Calculated properties

Task: estimate the r2SCAN result for MgCrSi (P4/nmm).
Answer: TD-DFT reflectivity R at λ = 58.4 nm 4 %, TD-DFT reflectivity R at λ = 30.4 nm 0.02 %, TDDFT absorption depth at 58.4 nm 36.1 nm and TDDFT absorption depth at 30.4 nm 116.2 nm